According to PBE+D3, rhombohedral ordered In0.5Ga0.5Se (R3m, rhombohedral) has a ΔEf of -0.6 eV atom⁻¹.
According to RPBE, alpha-Ga2O3 (R-3c) (remark: doubtful: it includes the strain energy of another functional's geometry) has a ΔEf of -1.6 eV atom⁻¹. In experiments on Ga2O3 (C2/m), the formation enthalpy is -1080 kJ/mol (298 K).